Simulation summary

W5Ru3 (space group Pm); r2SCAN; atomic volume: 15.2 Å³ per atom